When the polar Pca2₁ phase of Hf<sub>0.5</sub>Zr<sub>0.5</sub>O<sub>2</sub> with 12.5 cat.% Sc and 6.25 cat.% Mo (stress-free, single Hf<sub>13</sub>Zr<sub>13</sub>Sc<sub>4</sub>Mo<sub>2</sub>O<sub>64</sub> special quasirandom structure, collective polarization reversal through the Pbcm intermediate with oxygen crossing the cation planes) is calculated with HSE06 on r²SCAN+rVV10 geometries, the calculated band gap (at the transition state) is 2.47 eV.
When a bilayer of MoSiGeN4 (N-Si-N-Mo-N-Ge-N from the bottom) on MoSiGeN4 (N-Ge-N-Mo-N-Si-N from the bottom) in AbBcBbA CbBaBbC stacking (stacking listed bottom to top, anions in uppercase) is calculated with rev-vdW-DF2 with spin-orbit coupling (remark: not checked against measurements), the calculated band gap is 1.33 eV.
When non-polar orthorhombic (Pbcn) HfO2 with S on 1.56% of the anion sites (stress-free, Hf32O63S cell) is calculated with r²SCAN+rVV10 (remark: not checked against measurements), the calculated band gap (counting any defect levels) is 4.43 eV.
When perovskite BaTiO<sub>3</sub>:La,Sc (1 La_Ba + 1 Sc_Ti per 8 f.u.) (one SQS realization, zero-stress geometry, s.g. R3m) is calculated with r²SCAN+rVV10 (remark: not checked against measurements), the calculated band gap is 2.74 eV.
We ran r2SCAN meta-GGA on B3 (zinc blende) AlN substitutionally doped with 4.17 cation% Zn and 4.17 anion% O (fully relaxed Al<sub>46</sub>Zn<sub>2</sub>N<sub>46</sub>O<sub>2</sub> supercell, one special quasi-random structure) (remark: the same calculation in HSE06 missed its lab check) and found that its calculated band gap (counting any defect levels) is 3.57 eV.
When perovskite BaTiO<sub>3</sub>:Nb,N (1 Nb_Ti + 1 N_O per 8 f.u.) (lowest-energy configuration found, relaxed to zero stress, space group Cm) is calculated with DD-PBE0 on r²SCAN+rVV10 geometries (remark: not checked against measurements), the calculated band gap is 3.30 eV.
When sphalerite-type AlN with Dy occupying 25% of the cation sublattice (fully relaxed Al<sub>36</sub>Dy<sub>12</sub>N<sub>48</sub> supercell, one special quasi-random structure) is calculated with HSE06 on r²SCAN+rVV10 geometries (remark: this method missed its lab check; 4f levels left out), the calculated band gap (counting any defect levels) is 3.91 eV.
We ran HSE06 on r²SCAN+rVV10 geometries on B3 (zinc blende) AlN substitutionally doped with 2.08 cation% Si and 2.08 anion% C (fully relaxed Al<sub>47</sub>SiCN<sub>47</sub> supercell, one special quasi-random structure) (remark: this method missed its lab check) and found that its calculated band gap (counting any defect levels) is 3.76 eV.
When layered hexagonal (held flat) GaN with Mg on 8.33% of the cation sites and Hf on 8.33% of the cation sites (clamped to the wurtzite phase's (0001) plane at 0% biaxial strain, one quasi-random Ga40Mg4Hf4N48 cell) is calculated with HSE06 on r²SCAN+rVV10 geometries (remark: this method missed its lab check), the calculated band gap (counting any defect levels) is 2.85 eV.
When monoclinic HfO<sub>2</sub> (P21/c) alloyed with Al and Mo at 6.25% and 3.12% of the metal sites, respectively (fully relaxed Hf<sub>29</sub>Al<sub>2</sub>MoO<sub>64</sub> supercell, one special quasi-random structure) is calculated with HSE06 hybrid DFT (remark: not checked against measurements), the calculated band gap (counting any defect levels) is 3.31 eV.
We ran HSE06 on r²SCAN+rVV10 geometries on Ba-substituted m-phase Hf<sub>0.25</sub>Zr<sub>0.75</sub>O<sub>2</sub> (P21/c) with a Ba cation fraction of 6.25% and a compensating O-vacancy fraction of 3.12% (fully relaxed Zr<sub>23</sub>Hf<sub>7</sub>Ba<sub>2</sub>O<sub>62</sub> supercell, one special quasi-random structure) (remark: not checked against measurements) and found that its calculated band gap (counting any defect levels) is 5.31 eV.
We ran HSE06 on r²SCAN+rVV10 geometries on polar orthorhombic (Pca21) HfO<sub>2</sub> with In on 6.25% of the cation sites and compensating vacancies on 1.56% of the O sites ((001) epitaxial film, +2% biaxial strain, alloy modeled by one Hf<sub>30</sub>In<sub>2</sub>O<sub>63</sub> SQS, polarization reversal of 32 formula units along the lowest path found without constraints) and found that its calculated band gap (at the transition state) is 4.85 eV.